Calculated properties

At the r2SCAN+rVV10 level, TiSi (110) with a Pb (111) overlayer shows a work of separation of 1.22 J/m^2, a W_adh (upper limit 2 × metal surface energy) of 0.93 J/m^2, a θc of 0 deg and an interfacial distance of 2.11 angstrom.
At the r2SCAN+rVV10 level, Cmce Ga(111) on P63/mmc WS2(0001) (remark: this method failed a lab check: work of separation) shows a work of separation of 0.43 J/m^2.
According to r2SCAN+rVV10, YOF (0001) with an AgMg (110) overlayer (remark: this method failed a lab check: a work of adhesion's change between two substrates) has a work of separation of 0.51 J/m^2, a W_adh (upper limit 2 × metal surface energy) of 0.51 J/m^2 and a θc of 122 deg.
According to r2SCAN+rVV10, Pnma YF3(010) on I-42d CuInTe2(110) has a work of separation of 0.30 J/m^2, a shortest interatomic distance across the interface of 2.49 angstrom and an interface dipole (ID) of -0.11 eV.